DFT results

Pd2GeSi(100) slab [P21], t_film = 4.9 Å
functional: DFT-PBEsol
average nearest-neighbor distance: 2.454 Å
distance between the top and bottom atomic planes of the slab: 3.347 Å
shortest nearest-neighbor distance: 2.392 Å

Ti2Ge [I4/mcm], (101) surface, 11.7 Å film
functional: SCAN+rVV10
remark: doubtful: it includes the strain energy of another functional's geometry
surface energy γ: 2.2 J m-2